- BaMg<sub>2</sub>Si<sub>2</sub>O<sub>7</sub> (space group C2/c), +2% axial strain along [100] at fixed cross-section: r²SCAN+D3(BJ)-ATM+SOC mean electron effective mass 0.43 electron masses
- AlGa<sub>3</sub>O<sub>6</sub> (space group R3), +3% biaxial (0001) strain at constant perpendicular cell length: DFT (PBEsol) mean electron effective mass 0.24 electron masses
- HfPt<sub>2</sub>Se<sub>6</sub> (space group C2/m): DFT-LDA (remark: doubtful: the gap is so narrow that the bands may be inverted) mean electron effective mass 0.55 electron masses
- Ca<sub>2</sub>AsI (space group P3m1): DFT (PBEsol) mean electron effective mass 0.72 electron masses
- chalcopyrite CuGaTe<sub>2</sub>, -0.5% [110] uniaxial strain: GLLB-SC mean electron effective mass 0.07 electron masses
- Cu₂ZnGeS₂Se₂ (space group P1): r2SCAN meta-GGA mean electron effective mass 0.12 electron masses
- cinnabar-type HgO, +1.5% biaxial (10-10) strain at constant perpendicular cell length: HSE06+D3 mean electron effective mass 1.14 electron masses
- C<sub>2</sub>H<sub>6</sub>Zn (space group P2<sub>1</sub>/c): DFT-LDA mean electron effective mass 1.13 electron masses
- Pb<sub>2</sub>SnHf<sub>3</sub>O<sub>9</sub> (space group P4/mmm): r2SCAN meta-GGA (remark: doubtful) mean electron effective mass 0.28 electron masses
- Na3TeF (space group Pm-3m), +0.5% biaxial strain in the (001) plane: PBEsol+D3(BJ) mean electron effective mass 0.23 electron masses
- KSeO4 (space group P-1), +2.25% uniaxial strain along [100], other dimensions held: vdW-DF2 mean electron effective mass 1.17 electron masses
- Cu<sub>2</sub>SiSe<sub>3</sub> (space group Cmc2<sub>1</sub>): DFT (PBEsol) mean electron effective mass 0.08 electron masses
- K2BaTa2O7 (space group I4/mmm): r2SCAN meta-GGA mean electron effective mass 0.46 electron masses
- HfTi2SnS8 (space group P3m1), at 3 GPa: SCAN+rVV10 mean electron effective mass 0.95 electron masses
- Ag<sub>2</sub>MnCl<sub>4</sub> (space group I-4): sX-LDA mean electron effective mass 0.40 electron masses
- PbCuF<sub>4</sub> (space group C2/m): LAK mean electron effective mass 1.99 electron masses
- MgScAlHfO6 (space group R3), on the lattice of MgAlGaHfO6: r2SCAN meta-GGA mean electron effective mass 1.87 electron masses
- Cu4ScInAl2S4Se4 (space group C2), +2% biaxial strain in the (100) plane: DFT (PBEsol) mean electron effective mass 0.15 electron masses
- C7H6ClN3O4S2 (space group P1), +1.5% biaxial strain in the (001) plane, other dimensions held: r²SCAN+D3(BJ)-ATM (remark: doubtful) mean electron effective mass 5.71 electron masses
- monoclinic K₂Cd₂STeSe (space group #8), +1.5% (001) biaxial strain: DFT (PBEsol) mean electron effective mass 0.19 electron masses
- CsKCa<sub>2</sub>Sb<sub>2</sub> (space group P4mm): r2SCAN meta-GGA mean electron effective mass 0.64 electron masses
- HfPtS<sub>3</sub>Te (space group P3m1), +1.5% [0001] uniaxial strain: r²SCAN+rVV10 mean electron effective mass 0.65 electron masses
- HfW<sub>2</sub>S<sub>8</sub> (space group P-3m1): rev-vdW-DF2 (remark: doubtful) mean electron effective mass 0.84 electron masses
- BaCaCdP<sub>2</sub> (space group Cmc2<sub>1</sub>): r2SCAN meta-GGA mean electron effective mass 0.38 electron masses
- thortveitite (Sc2Si2O7) (space group C2/m), at 3 GPa: DFT (PBEsol) mean electron effective mass 1.87 electron masses
- HfRuCl<sub>6</sub> (space group P-31m): TASK (remark: doubtful) mean electron effective mass 2.10 electron masses
- C<sub>5</sub>H<sub>8</sub>Se<sub>3</sub> (space group C2/c): r²SCAN+rVV10 mean electron effective mass 2.66 electron masses
- Ba<sub>2</sub>HgMoO<sub>6</sub> (space group I4/m): DFT (PBEsol) mean electron effective mass 0.39 electron masses
- Ga4Al2P3As3 (space group Pm), +2.4% uniaxial strain along [100]: PBEsol+D3(BJ) mean electron effective mass 0.20 electron masses
- Ruddlesden-Popper Sr2TiO4 (space group I4/mmm), +4.5% uniaxial strain along [110]: WC (remark: doubtful) mean electron effective mass 0.62 electron masses
- NaLiV<sub>2</sub>S<sub>4</sub> (space group P-3m1): DFT (PBEsol) mean electron effective mass 0.87 electron masses
- Mg<sub>4</sub>SSe<sub>2</sub>Te (space group Pmm2), under an applied pressure of 2 GPa: DFT (PBEsol) mean electron effective mass 0.21 electron masses